[DFT (r2SCAN)] Au1 Ca8 Pt2 (Cm): formation energy from the elements = -0.58 eV per atom
[DFT (r2SCAN)] sodium gadolinium tetrafluoride (I4₁/amd): hull distance = 25 meV/atom, cohesive energy = 5.37 eV per atom, ρ = 5.23 g/cm^3
[DFT (r2SCAN)] Mn1 Nb1 Ni1 Pt1 (Pmmm): modulus of the Nb atomic spin moment with SO coupling = 0.78 μ_B, modulus of the Mn atomic spin moment with SO coupling = 3.04 μ_B, net spin moment with SOC = 1.91 μB per formula unit
[r²SCAN+rVV10] As2 La6 Sb1 Se3 (C2/m): NN La–As separation = 3.03 Å, NN La–Se separation = 3.05 Å, NN La–Sb separation = 3.15 Å
[DFT (r2SCAN)] Cu2 Hf1 Na2 Se4 (C2/m): Bader volume averaged over Na sites = 9.8 Å^3, Bader volume averaged over Cu sites = 13.5 Å^3, Bader volume averaged over Hf sites = 13.3 Å^3, Bader volume averaged over Se sites = 31.8 Å^3
[DFT (r2SCAN)] ordered In₀.₅Al₀.₅P (I4̄2d): magnitude of the Al quadrupole coupling constant = 1.12 MHz, highest NQR transition frequency for Al = 0.336 MHz, EFG Vzz (P) = -2.13 ×10²¹ V/m², asymmetry parameter η of the P EFG tensor = 0.68
[DFT (r2SCAN)] Cu1 Ga1 Sc1 (P6₃/mmc): DOS at EF = 0.45 per eV per atom
[DFT (r2SCAN)] Cu2 Mg1 Pd5 (I4/mmm): Bader volume averaged over Mg sites = 5.2 Å^3, Bader volume averaged over Pd sites = 16.8 Å^3, Bader volume averaged over Cu sites = 12.2 Å^3